CaAuMnSi2 (I-4m2) by r²SCAN+rVV10 → total magnetic moment per atom 0.8 μ_B/atom